* Au2Sn3Y2 in Cmcm: r2SCAN ratio of absorption cross-section to particle volume for a small sphere suspended in water at wavelengths of 400 to 700 nm 14 μm²/μm³, ratio of absorption cross-section to particle volume for a small sphere suspended in water at wavelengths of 700 to 1350 nm 3.9 μm²/μm³
* Cu3Sr3Zn8 in Immm: r2SCAN ratio of absorption cross-section to particle volume for a small sphere suspended in water at wavelengths of 400 to 700 nm 24 μm²/μm³, ratio of absorption cross-section to particle volume for a small sphere suspended in water at wavelengths of 700 to 1350 nm 5.2 μm²/μm³
* BePtSi in Pnma: r2SCAN ratio of absorption cross-section to particle volume for a small sphere suspended in water at wavelengths of 400 to 700 nm 11 μm²/μm³, ratio of absorption cross-section to particle volume for a small sphere suspended in water at wavelengths of 700 to 1350 nm 4.3 μm²/μm³
* NbSi6Ta2 in C222: r2SCAN ratio of absorption cross-section to particle volume for a small sphere suspended in water at wavelengths of 400 to 700 nm 6.7 μm²/μm³, ratio of absorption cross-section to particle volume for a small sphere suspended in water at wavelengths of 700 to 1350 nm 3.3 μm²/μm³
* ordered SrGa1.5Al0.5 in Fmmm: r2SCAN ratio of absorption cross-section to particle volume for a small sphere suspended in water at wavelengths of 400 to 700 nm 16 μm²/μm³, ratio of absorption cross-section to particle volume for a small sphere suspended in water at wavelengths of 700 to 1350 nm 5.2 μm²/μm³
* AuCuPd in I4mm: r2SCAN ratio of absorption cross-section to particle volume for a small sphere suspended in water at wavelengths of 400 to 700 nm 21 μm²/μm³, ratio of absorption cross-section to particle volume for a small sphere suspended in water at wavelengths of 700 to 1350 nm 4.5 μm²/μm³
* CeNi2 in Fd-3m: r2SCAN ratio of absorption cross-section to particle volume for a small sphere suspended in water at wavelengths of 400 to 700 nm 9.0 μm²/μm³, ratio of absorption cross-section to particle volume for a small sphere suspended in water at wavelengths of 700 to 1350 nm 3.8 μm²/μm³
* Mg4Pd7Si6 in Im-3m: r2SCAN ratio of absorption cross-section to particle volume for a small sphere suspended in water at wavelengths of 400 to 700 nm 15 μm²/μm³, ratio of absorption cross-section to particle volume for a small sphere suspended in water at wavelengths of 700 to 1350 nm 3.0 μm²/μm³
* Pd2YZn4 in P4_2/mnm: r2SCAN ratio of absorption cross-section to particle volume for a small sphere suspended in water at wavelengths of 400 to 700 nm 20 μm²/μm³, ratio of absorption cross-section to particle volume for a small sphere suspended in water at wavelengths of 700 to 1350 nm 4.7 μm²/μm³
* IrIn2Sn in Cmcm: r2SCAN ratio of absorption cross-section to particle volume for a small sphere suspended in water at wavelengths of 400 to 700 nm 12 μm²/μm³, ratio of absorption cross-section to particle volume for a small sphere suspended in water at wavelengths of 700 to 1350 nm 4.1 μm²/μm³
* Y6SnS4 in Cmcm: r2SCAN ratio of absorption cross-section to particle volume for a small sphere suspended in water at wavelengths of 400 to 700 nm 32 μm²/μm³, ratio of absorption cross-section to particle volume for a small sphere suspended in water at wavelengths of 700 to 1350 nm 7.9 μm²/μm³
* C2CoSm in Amm2: r2SCAN ratio of absorption cross-section to particle volume for a small sphere suspended in water at wavelengths of 400 to 700 nm 13 μm²/μm³, ratio of absorption cross-section to particle volume for a small sphere suspended in water at wavelengths of 700 to 1350 nm 7.6 μm²/μm³
* Ag4Ga2Mg in I4/mmm: r2SCAN ratio of absorption cross-section to particle volume for a small sphere suspended in water at wavelengths of 400 to 700 nm 11 μm²/μm³, ratio of absorption cross-section to particle volume for a small sphere suspended in water at wavelengths of 700 to 1350 nm 2.2 μm²/μm³
* MoRuTi2 in P4/mmm: r2SCAN ratio of absorption cross-section to particle volume for a small sphere suspended in water at wavelengths of 400 to 700 nm 10 μm²/μm³, ratio of absorption cross-section to particle volume for a small sphere suspended in water at wavelengths of 700 to 1350 nm 5.1 μm²/μm³
* NiGaSi in F-43m: r2SCAN ratio of absorption cross-section to particle volume for a small sphere suspended in water at wavelengths of 400 to 700 nm 13 μm²/μm³, ratio of absorption cross-section to particle volume for a small sphere suspended in water at wavelengths of 700 to 1350 nm 8.0 μm²/μm³
* Mg2Pb in Pnma: r2SCAN ratio of absorption cross-section to particle volume for a small sphere suspended in water at wavelengths of 400 to 700 nm 7.9 μm²/μm³, ratio of absorption cross-section to particle volume for a small sphere suspended in water at wavelengths of 700 to 1350 nm 2.4 μm²/μm³
* MoTa5 in C2/m: r2SCAN ratio of absorption cross-section to particle volume for a small sphere suspended in water at wavelengths of 400 to 700 nm 14 μm²/μm³, ratio of absorption cross-section to particle volume for a small sphere suspended in water at wavelengths of 700 to 1350 nm 5.3 μm²/μm³
* Ta10Al6B in P-31m: r2SCAN ratio of absorption cross-section to particle volume for a small sphere suspended in water at wavelengths of 400 to 700 nm 13 μm²/μm³, ratio of absorption cross-section to particle volume for a small sphere suspended in water at wavelengths of 700 to 1350 nm 4.4 μm²/μm³
* BaLaPd8B2 in P6/mmm: r2SCAN ratio of absorption cross-section to particle volume for a small sphere suspended in water at wavelengths of 400 to 700 nm 16 μm²/μm³, ratio of absorption cross-section to particle volume for a small sphere suspended in water at wavelengths of 700 to 1350 nm 6.5 μm²/μm³
* AlIr2Zr in P4/mmm: r2SCAN ratio of absorption cross-section to particle volume for a small sphere suspended in water at wavelengths of 400 to 700 nm 12 μm²/μm³, ratio of absorption cross-section to particle volume for a small sphere suspended in water at wavelengths of 700 to 1350 nm 8.7 μm²/μm³
* La2MgNi3P4 in P-4m2: r2SCAN ratio of absorption cross-section to particle volume for a small sphere suspended in water at wavelengths of 400 to 700 nm 14 μm²/μm³, ratio of absorption cross-section to particle volume for a small sphere suspended in water at wavelengths of 700 to 1350 nm 6.5 μm²/μm³
* Ag5Al7 in Pm: r2SCAN ratio of absorption cross-section to particle volume for a small sphere suspended in water at wavelengths of 400 to 700 nm 9.3 μm²/μm³, ratio of absorption cross-section to particle volume for a small sphere suspended in water at wavelengths of 700 to 1350 nm 2.0 μm²/μm³
* BaCaSi2Zn2 in P-3m1: r2SCAN ratio of absorption cross-section to particle volume for a small sphere suspended in water at wavelengths of 400 to 700 nm 16 μm²/μm³, ratio of absorption cross-section to particle volume for a small sphere suspended in water at wavelengths of 700 to 1350 nm 3.4 μm²/μm³
* SeZr in P6_3/mmc: r2SCAN ratio of absorption cross-section to particle volume for a small sphere suspended in water at wavelengths of 400 to 700 nm 18 μm²/μm³, ratio of absorption cross-section to particle volume for a small sphere suspended in water at wavelengths of 700 to 1350 nm 5.9 μm²/μm³
* La2Y3Ru2 in C2/m: r2SCAN ratio of absorption cross-section to particle volume for a small sphere suspended in water at wavelengths of 400 to 700 nm 15 μm²/μm³, ratio of absorption cross-section to particle volume for a small sphere suspended in water at wavelengths of 700 to 1350 nm 5.3 μm²/μm³
* InPd15Y4 in P4/mmm: r2SCAN ratio of absorption cross-section to particle volume for a small sphere suspended in water at wavelengths of 400 to 700 nm 9.9 μm²/μm³, ratio of absorption cross-section to particle volume for a small sphere suspended in water at wavelengths of 700 to 1350 nm 6.7 μm²/μm³
* LaYAu2 in Amm2: r2SCAN ratio of absorption cross-section to particle volume for a small sphere suspended in water at wavelengths of 400 to 700 nm 31 μm²/μm³, ratio of absorption cross-section to particle volume for a small sphere suspended in water at wavelengths of 700 to 1350 nm 5.4 μm²/μm³
* Zr3Cu2Al7 in R-3m: r2SCAN ratio of absorption cross-section to particle volume for a small sphere suspended in water at wavelengths of 400 to 700 nm 12 μm²/μm³, ratio of absorption cross-section to particle volume for a small sphere suspended in water at wavelengths of 700 to 1350 nm 3.9 μm²/μm³
* InZn3Zr12 in P4/mmm: r2SCAN ratio of absorption cross-section to particle volume for a small sphere suspended in water at wavelengths of 400 to 700 nm 16 μm²/μm³, ratio of absorption cross-section to particle volume for a small sphere suspended in water at wavelengths of 700 to 1350 nm 3.9 μm²/μm³
* N8TaTi7 in Fm-3m: r2SCAN ratio of absorption cross-section to particle volume for a small sphere suspended in water at wavelengths of 400 to 700 nm 50 μm²/μm³, ratio of absorption cross-section to particle volume for a small sphere suspended in water at wavelengths of 700 to 1350 nm 1.1 μm²/μm³
* BaInY in P4/nmm: r2SCAN ratio of absorption cross-section to particle volume for a small sphere suspended in water at wavelengths of 400 to 700 nm 20 μm²/μm³, ratio of absorption cross-section to particle volume for a small sphere suspended in water at wavelengths of 700 to 1350 nm 5.6 μm²/μm³
* AgSb4Se7 in P-3m1: r2SCAN+rVV10 ratio of absorption cross-section to particle volume for a small sphere suspended in water at wavelengths of 400 to 700 nm 6.8 μm²/μm³, ratio of absorption cross-section to particle volume for a small sphere suspended in water at wavelengths of 700 to 1350 nm 2.3 μm²/μm³